{"compound": "tetragonal Co8Fe", "space_group": "I4/mmm", "method": "r2SCAN+rVV10", "magnetization M [μ_B/atom]": 2.0}
{"compound": "tetragonal Co3Fe2", "space_group": "I4/mmm", "method": "r2SCAN meta-GGA", "mean E_vac for a set of vacancies [eV]": 1.99}
{"compound": "monoclinic F4Na2Pd", "space_group": "P2_1/c", "method": "r2SCAN+rVV10", "K_0 [GPa]": 48}
{"compound": "Ag2Ga", "space_group": "P-62m", "method": "r2SCAN+rVV10", "shear modulus [GPa]": 33, "E [GPa]": 89}